Computed values

compound, space group, system, expt., method, remark, result
cubic Sc2O3, -, Al_Sc-N_O associate, -, HSE06, the host may rearrange around Al_Sc–N_O(+3), magnetic moment (q = +3) 2 μB
Y2(CN2)3(110) surface, C2/m, "outermost layer CN2, subsurface Y", -, r²SCAN, -, half the trace of the surface stress tensor (tensile positive) -0.1 N/m
CuTaS3(001) surface, Pnma, "outermost layer 2 S, subsurface Ta", -, r²SCAN, -, vertical relaxation of surface sulfur (negative towards the centre of the slab) 0.05 Å
GaAl3As4, P-43m, -, "Ga0.25Al0.75As (alloy, F-43m): band gap 2.0 eV (300 K, indirect, Schottky barrier photoresponse)", r²SCAN, -, calculated bandgap energy 1.52 eV